Calculated properties

compound & space group & functional & result \\
\hline
omega-Nb & P6/mmm, No. 191 & vdW-DF-cx & density of states within about 0.4 eV of the Fermi energy 0.998 states/eV per atom; highest phonon frequency at q = 0 for the cell used in the calculation 253.8 cm⁻¹ \\
MnCo3Al2 & P4/mmm & PBEsol & density of states within about 0.4 eV of the Fermi energy 0.598 states/eV per atom; spin polarization around the Fermi energy 58.34 %; maximum atom-resolved spin moment 2.574 μB \\
Li2ScMnSe4 & P2/m & LDA & density of states within about 0.4 eV of the Fermi energy 0.254 states/eV per atom; spin polarization around the Fermi energy 71.06 %; maximum atom-resolved spin moment 3.630 μB \\
orthorhombic NiPb4 & Fmmm, No. 69 & HSE06 & density of states within about 0.4 eV of the Fermi energy 0.484 states/eV per atom \\